PBEsol predicts that Tl5CoFe4 [P4/mmm] has a ρ of 13.11 g/cc, an avg. NN distance rNN of 2.768 angstrom, an a-axis length of 3.181 angstrom, a cell parameter along the c axis of 16.33 angstrom and an average distance from the Tl site to its 8 nearest neighbors of 2.780 angstrom.
r2SCAN predicts that Ga7P2N2Sb3 [R3m] has a ρ of 5.311 g/cc, an avg. NN distance rNN of 2.278 angstrom, an a-axis length of 3.896 angstrom, a cell parameter along the c axis of 67.32 angstrom and an average distance from the N site to its 4 nearest neighbors of 2.205 angstrom.